Calculated properties

rev-vdW-DF2 gives Hf(N(CH3)2)(NH3)* → Hf(NH3)* + N(CH3)2* over the Hf/N-terminated HfN (100) surface (remark: the program warned about an electronic state) a breaking Hf-N bond distance at the TS of 3.31 Å, a magnitude of the TS imaginary frequency with the slab atoms held fixed of 121 1/cm, a net charge on the adsorbate at the saddle point (Bader partitioning) of -0.26 e and a ZPE correction to the forward barrier of -0.03 eV.